Calculated properties

rhombohedral HgIn<sub>4</sub>P<sub>4</sub>S (space group R3m, rhombohedral) / DFT (LDA) (remark: doubtful: the gap is so narrow that the bands may be inverted) / electron band mass 0.03 mₑ